Calculated properties

B2 NiAl, shear strain of +3% between the [110] and [001] directions / HSE (remark: without LO-TO splitting) / top zone-centre optical mode: 312 cm⁻¹